Calculated properties

[r2SCAN+rVV10] sphalerite-structure AlN:(B,Gd) with 8.33 at.% B and 8.33 at.% Gd relative to all cations, stress-free, one quasi-random Al40B4Gd4N48 cell (remark: the same calculation in HSE06 missed its lab check; 4f levels left out): theoretical band gap (counting any defect levels) = 3.23 eV
[HSE06 on r2SCAN+rVV10 geometries] wurtzite Zn0.67Mg0.33O with indium substituted on 4.17% of cation sites and a compensating cation-vacancy concentration of 2.08% of cation sites, stress-free, one quasi-random Zn29Mg16In2O48 cell, uniform polarization reversal through the layered hexagonal structure: theoretical band gap (at the transition state) = 3.15 eV